Computed values

At the PBEsol on r2SCAN+rVV10 geometries level, perovskite SrSnO3 ((001) film at -2% biaxial strain, space group P21/m, pseudocubic axes a ≤ b) (remark: not checked against measurements) shows an avg. O Born effective charge (BEC, aa component) of -2.23 e, an average O Born charge Z* parallel to b of -2.24 e and an average c-axis Born charge of oxygen of -2.32 e. At the CCSD(T)//PBE0-D3(BJ) level, the gas-phase reaction MgCp(NEtMe) → MgCp + NEtMe (remark: not checked against measurements) shows a bond dissociation enthalpy (BDE) at 298 K of 294.1 kJ mol⁻¹. At the r2SCAN-D4//ωB97X-D3(BJ) level, the reaction Zr(O)H(g) → ZrO(g) + H(g) (remark: not checked against measurements; a ground state's spin is unsure) shows a bond strength (BDE, 0 K) of 2.81 eV. According to r2SCAN with a full core hole, an O atom (neighbours Ga at 1.91 Å (which has 5 O), Ga at 2.08 Å (5 O), In at 2.18 Å (6 O), In at 2.19 Å (6 O)) in a-InGaZnO (In:Ga:Zn = 3:1:1) (defect-free, quenched sample 1, 1 eV broadening, energy scale calibrated to ZnO's measured peak) (remark: not checked against measurements; a learned potential made the glass) has a peak absorption cross section at the oxygen K edge (1st peak out of 2) of 1.22 Mb and a peak absorption cross section at the oxygen K edge (2nd peak out of 2) of 1.05 Mb. According to HSE06 hybrid DFT, missing O atom near the interface of amorphous HfO$_{2}$ with amorphous Al$_{2}$O$_{3}$ (3.0 Å into the amorphous HfO2 from interface 2, at a site bonded to 2 Hf) (remark: one site in one model; this method missed its lab check) has a Fermi level above the amorphous HfO$_{2}$ VBM at which charge states +1 and 0 have equal formation energy of 4.22 eV, an energy from the +1/0 transition level up to the amorphous HfO$_{2}$ CBM of 1.33 eV, a Fermi level above the amorphous Al$_{2}$O$_{3}$ VBM at which charge states +1 and 0 have equal formation energy of 3.97 eV and an energy from the +1/0 transition level up to the amorphous Al$_{2}$O$_{3}$ CBM of 1.47 eV. At the r2SCAN meta-GGA level, an O atom (bonded to 1 In and 2 Ga; 3.69 Å from the defect) at an O vacancy holding one H (charge -1; as H on metal; the missing O was bonded to 1 In, 1 Ga and 2 Zn; nearest metals Ga at 1.9 Å, Zn at 2.4 Å, Zn at 2.5 Å, In at 2.9 Å and Ga at 3.4 Å) in non-crystalline InGaZnO$_{4}$ formed by cooling at 270 kelvin per picosecond (remark: such values missed their lab check; a learned potential made the glass; it may ionize in a larger cell; metals trap two of the electrons, and in HSE06 such forms are almost never as stable as charge +1) shows a nuclear quadrupole coupling constant C_Q of ¹⁷O of 5.35 MHz and an electric-field-gradient (EFG) asymmetry η of 0.48. According to HSE06 hybrid DFT, $\mathrm{S_{F}}$ in rutile MgF$_{2}$ has a closest sulfur–fluorine distance, charge state +2 of 1.64 Å, an off-center distance of the S dopant, charge state +2 of 1.24 Å, a closest sulfur–fluorine distance, charge state +1 of 1.74 Å, an off-center distance of the S dopant, charge state +1 of 0.31 Å, a closest sulfur–magnesium distance, charge state -1 of 2.26 Å and an off-center distance of the S dopant, charge state -1 of 0.65 Å. According to transition-state theory on r2SCAN+rVV10 with RPBE's prefactor, a platinum adatom on nickel (110) (remark: this method missed its lab check on barriers; the prefactor is assumed, and may be tenfold off) has a single-path rate of place exchange between adatom and surface atom at 25 °C of 9900 s⁻¹, a single-path rate of place exchange between adatom and surface atom at 100 °C of 430000 s⁻¹, a single-path rate of place exchange between adatom and surface atom at 250 °C of 3.2e+07 s⁻¹ and a single-path rate of place exchange between adatom and surface atom at 400 °C of 3.5e+08 s⁻¹.